Compound	Symmetry	Case	Theory	Remark	Result
Ga1 In4 N6 Sc1	P3	$\mathrm{Pb_{In}}$ (site 1 of 2), 1/12 substitution	LDA	doubtful: it includes the strain energy of another functional's geometry	energy of substitution 1.9 eV
ZrCd3	Pm-3m	(111) surface, 12.5 Å film	HSE06	-	electronic density of states near the Fermi level (within about 0.2 eV) 0.624 states/eV per atom
Ag3 Hf1	P4/nmm	(1 0 0) surface, slab thickness = 6.4 Å	r2SCAN	-	electron work function 3.7 eV
Ag2 La1 Sr3 Zn2	Cm	-	PET-MAD-S 1.6 (machine-learned potential)	-	E$_f$ -0.3 eV/atom
Ag2 Pd9 Sn1	P4/mmm	$\mathrm{In_{Sn}}$, 1/4 substitution	PET-OMAD-S (machine-learned potential)	-	energy of substitution 0.4 eV
Cr1 Pt6 V1	P4/mmm	-	PBEsol	-	V/N 14 Å³ per atom
Ge1 Mg2 O8 Sn2	C2/m	-	PBEsol	-	compression modulus 99 GPa
Er1 O8 P2 Sc1	I$\bar{4}$m2	-	MACE-MPA-0 (machine-learned potential)	-	V/N 11 Å³ per atom
BS$_2$ (boron disulfide)	P2$_1$/c	$\mathrm{Al_{B}}$ (site 1 of 2), 1/16 substitution	HSE06+D3(BJ)	doubtful: the cell isn't fully relaxed	theoretical largest eigenvalue gap in the neighborhood of the Fermi level 2.982 eV; theoretical E$_{LUMO}$ − E$_{HOMO}$ 2.982 eV
MgTi5Ni6	C2/m	Ta substituting for Ti (site 2 of 3), 1 in 10	BEEF-vdW	-	electronic density of states near the Fermi level (within about 0.4 eV) 1.077 states/eV per atom
Pt1 Y5 Zn4	P4/mmm	(1 1 0) surface, slab thickness = 10.0 Å	LDA	-	electron work function 2.9 eV
Au8 Ba1 Ni4	I4/mmm	neutral $\mathrm{O_{i}}$, 26 atoms per supercell	HSE06	-	electronic density of states near the Fermi level (within about 0.4 eV) 0.426 states/eV per atom
CrSi2	Fddd	(010) surface, 9.5 Å film	r2SCAN	-	highest spin moment of any atom 1.892 Bohr magnetons
Al4 Ga2 La1	Cmmm	-	r2SCAN	-	unit cell dimension a 4.257 Å; unit-cell parameter b 14.87 Å; c-axis length 4.249 Å; D$_{calc}$ 4.771 g/cm^3; mean nearest-neighbour distance 2.689 Å; smallest interatomic separation 2.522 Å
Al7 Co2 Fe2	C2/m	-	EAM (force field)	-	compression modulus 87 GPa
CaMgY2Au4	R-3m	-	M06-SX	-	electronic density of states near the Fermi level (within about 0.4 eV) 0.405 states/eV per atom
In1 Se3	P1	ultrathin sheet, number of layers: 2	rVV10	-	theoretical minimum vertical band gap 0.404 eV
In2 Ir1 Mg4 Pd1	P$\bar{6}$m2	neutral $\mathrm{Va_{Ir}}$, 32 atoms per supercell	PBEsol	-	electronic density of states near the Fermi level (within about 0.4 eV) 0.418 states/eV per atom
Ag5 Pt3	R$\bar{3}$m	-	LDA	-	electronic density of states near the Fermi level (within about 0.4 eV) 0.445 states/eV per atom
Al3 Hf2 Ir1	R$\bar{3}$m	neutral $\mathrm{Va_{Hf}}$, 24 atoms per supercell	rSCAN	-	electronic density of states near the Fermi level (within about 0.4 eV) 0.598 states/eV per atom
Ca2Ir4Ga3Al	P-4m2	neutral Ca vacancy, 30-atom cell, from the pure elements	PET-OMat-S (machine-learned potential)	-	formation energy E$_f$ 3.8 eV
Br1 F4 Li1	I$\bar{4}$	neutral $\mathrm{Va_{F}}$, 48-site supercell, all Δμ = 0 relative to the elemental phases	r2SCAN+D4	-	formation energy E$_f$ 2.5 eV
Ru2Ni5Ge2Si2	P3m1	neutral Ni vacancy (next to 3 Ge, 5 Ni, 3 Ru and 3 Si), 33-atom cell, from the pure elements	HSE06	doubtful: it includes the strain energy of another functional's geometry	formation energy E$_f$ 1.4 eV
Ba2CuGa7	C222	Al substituting for Ga (site 1 of 5), 1 in 21	MACE-MPA-0 (machine-learned potential)	-	energy of substitution 0.1 eV
Nb6Zn7	R-3m	Zr substituting for Nb (15-fold site), 1 in 24	r2SCAN	-	unit cell dimension a 5.056 Å; c-axis length 27.34 Å; average distance from the dopant site to its 15 nearest neighbors 3.031 Å; change in cell volume per atom 0.523 %
Ag2 Ca1 F8 Ge1	Cmmm	neutral $\mathrm{Va_{F}}$ (3-fold site), 24 atoms per supercell	N12	doubtful	net spin magnetic moment per cell 0.000 Bohr magnetons; highest spin moment of any atom 0.000 Bohr magnetons
MgRuO3	P6322	-	MACE-MPA-0 (machine-learned potential)	-	E$_f$ -1.7 eV/atom
Bi4 Cd1 Ga4 S1	R3m	(0 1 0) surface, slab thickness = 8.9 Å	r2SCAN+D4	-	electron affinity χ 3.8 eV
AlB2-type zirconium boride	-	$\mathrm{La_{Zr}}$, 1/8 substitution	LDA	-	electronic density of states near the Fermi level (within about 0.4 eV) 0.131 states/eV per atom
ScPdNiGa	F-43m	Hf substituting for Sc, 1 in 8	r2SCAN	-	energy of substitution 0.3 eV
Cd2 Po1 S1	I$\bar{4}$2d	(1 1 0) surface, slab thickness = 4.4 Å	optB88-vdW	doubtful: it includes the strain energy of another functional's geometry	E$_{surf}$ 0.4 J m⁻²
Al1 B1 N2	P3m1	-	LDA	-	theoretical largest eigenvalue gap in the neighborhood of the Fermi level 4.160 eV; theoretical E$_{LUMO}$ − E$_{HOMO}$ 4.160 eV